Computed values

Crystal	Space group	Case	Functional	Remark	Result
TiMoS$_{4}$	P$\bar{6}$m2	neutral missing molybdenum atom, 24-atom cell	PBE+D3(BJ)	doubtful	N(E) within ~0.4 eV of E$_{F}$ 0.536 states/eV per atom
In3Al3As5P	Cm	-	PBEsol+D3(BJ)	-	directionally averaged hole effective mass (harmonic mean) 0.152 mₑ
Ga$_{3}$AlN$_{4}$(11$\bar{2}$0) slab	P3m1	6.3 Å film	PBE0@PBE	-	EA 3.1 eV
Sn$_{2}$SeS$_{3}$	R$\bar{3}$m	sulfur-site arsenic, 1 in 12	DFT (PBE)	-	net spin magnetisation per cell 1.002 Bohr magnetons; largest atomic spin magnetic moment 0.230 Bohr magnetons